DFT results

crystal	case	functional	remark	result
amorphous HfO<sub>2</sub> film on amorphous SiO<sub>2</sub>	O vacancy (charge -1; spin moment 1 μB; 3.1 Å into the amorphous SiO2 from the interface; nearest its centre are Si at 1.5 Å, Si at 1.6 Å and O at 2.2 Å) in a stack	PBEsol on HSE06 geometries	atoms' shifts narrowly missed their lab check; one small model of the interface	initial-state contribution to the defect-induced O 1s binding-energy shift ΔE<sub>B</sub> of an individual atom 3.0 Å from the defect center (algebraically 3rd highest of 3 distinct shifts at that distance) -1.08 eV; defect-induced ΔE<sub>B</sub>(O 1s) (initial state, one atom 3.0 Å from the defect center, 2nd highest of 3 distinct values there) -1.01 eV; defect-induced chemical shift of the oxygen 1s binding energy (initial state, one atom, highest value among 3 environments at 3.0 Å from the defect centre) -0.38 eV; initial-state Si 2p XPS shift produced by the defect at a single atomic site 3.0 Å from its center -0.53 eV; initial-state Si 2p XPS shift produced by the defect at a single atomic site 3.3 Å from its center -0.44 eV; initial-state O 1s XPS shift produced by the defect at a single atomic site 3.3 Å from its center -0.39 eV
m-HfO<sub>2</sub>(010) with TiN(001) top and bottom electrodes	interstitial N (2.1 Å into the monoclinic HfO2(010) from the electrode's outer plane; nearest its centre are N at 0.0 Å, Ti at 2.1 Å and Hf at 2.2 Å) in a stack	PBEsol on r2SCAN geometries	atoms' shifts narrowly missed their lab check; one small model of the interface; the stack has a lower, rebuilt form; includes a wider rearrangement of the stack; atoms move off their sites	initial-state O 1s XPS shift produced by the defect at a single atomic site 3.1 Å from its center -0.55 eV; initial-state O 1s XPS shift produced by the defect at a single atomic site 3.2 Å from its center -0.19 eV
SiO<sub>2</sub>/Si(001) stack (structure 2)	regular Si-Si bond with added H (charge 0; spin moment 1 μB; 1.8 Å into the Si from the interface; nearest its centre are Si at 0.9 Å, Si at 2.3 Å and H at 2.6 Å) in a stack	PBEsol on HSE06 geometries	atoms' shifts narrowly missed their lab check; one small model of the interface; atoms move off their sites; the passivant doesn't stay bonded at the defect; the named bond stays whole, and another breaks	initial-state O 1s XPS shift produced by the defect at a single atomic site 4.3 Å from its center -0.05 eV; initial-state Si 2p XPS shift produced by the defect at a single atomic site 4.3 Å from its center -0.05 eV; defect-induced Si 2p XPS binding energy shift in the initial-state approximation, averaged over 2 atoms located 4.6 Å from the center of the defect -0.08 eV; initial-state Si 2p XPS shift produced by the defect at a single atomic site 5.1 Å from its center 0.02 eV; initial-state Si 2p XPS shift produced by the defect at a single atomic site 5.2 Å from its center 0.00 eV; initial-state Si 2p XPS shift produced by the defect at a single atomic site 5.7 Å from its center -0.38 eV